DFT-PBEsol run on HfPo (P63/mmc) (remark: without LO-TO splitting) finished: highest-frequency Γ mode without LO–TO splitting = 141 1/cm
DFT-HSE06 run on IrNiCu2 (C2/m), +1% biaxial strain in the (100) plane finished: calculated VBM–CBM gap = 0.00 eV
DFT-PBEsol run on UMo6S8 (R-3), +1% biaxial strain in the (10-10) plane finished: length of lattice vector c = 11.43 Å, theoretical density = 6.832 g/cm³, ⟨dNN⟩ = 2.427 Å, shortest U–neighbor distance in the first coordination shell = 2.753 Å, maximum first-shell U–neighbour separation r_max = 2.914 Å, out-of-plane strain ε⊥ for the (10-10) orientation = -0.881 % [experimental value: unstrained UMo6S8 (rhombohedral, R-3): a = 9.05, c = 11.32 Å (hexagonal axes)]
DFT-PBEsol run on orthorhombic Pb2V (Fddd), on the lattice of TaPb2 finished: magnetic moment per atom = 0.04 μB/atom
DFT-HSE06 run on orthorhombic O4PtSn (Cmmm), -1.5% biaxial strain in the (100) plane finished: calculated min. direct gap = 1.559 eV, ΔE vs. the undeformed cell = 10.38 meV per atom, direction-averaged in-plane stress σip (positive for tension) = -10.10 GPa
HSE12s run on Cl2Mg, two-dimensional (2D) nanosheet, +1% biaxial strain in its plane finished: wavenumber of the lowest-lying optical phonon at the Brillouin zone centre (negative if imaginary) = 155.5 1/cm
AM05 run on tetragonal B2CSe (I-42d), on the lattice of B2CS finished: electron effective mass = 0.30 m0
DFT-PBEsol run on Pt3SSe3Te2 (Cm), +2% biaxial strain in the (001) plane finished: atomic volume = 21.3 A^3/atom